LaMn₂Si₂ (space group I4/mmm, no. 139), (101) surface, slab thickness = 3.8 Å; GGA-PBE; surface energy γ: 1.7 J m⁻²
ordered Ga₀.₅In₀.₅N (space group R3̄m, no. 166), (112̄0) surface, slab thickness = 7.9 Å; PET-OMAD-S+D3(BJ) (machine-learned potential); surface energy γ: 2.2 J m⁻²
nickeline (NiAs), (101̄0) surface, slab thickness = 9.4 Å; GGA-PBEsol; surface energy γ: 1.0 J m⁻²
Sr₂MgB₂S₆ (space group C2/m, no. 12), (100) surface, slab thickness = 14.5 Å; r2SCAN+SOC (remark: doubtful: it includes the strain energy of another functional's geometry); surface energy γ: 0.5 J m⁻²
hcp La, (0001) surface, slab thickness = 15.2 Å; GGA-PBE; surface energy γ: 0.7 J m⁻²
NbRuAl₂ (space group I4̄m2, no. 119), (100) surface, slab thickness = 3.9 Å; rSCAN (remark: doubtful: it includes the strain energy of another functional's geometry); surface energy γ: 1.8 J m⁻²
B1 InP, (001) surface, slab thickness = 10.9 Å; GGA-PBEsol; surface energy γ: 0.4 J m⁻² [measured: InP (F-43m): surface energy 0.86 J/m² ((110) face, fracture surface energy)]
Si3C (space group R3m), (11-20) surface, 9.9 Å film; GGA-PBEsol; surface energy γ: 1.0 J m⁻²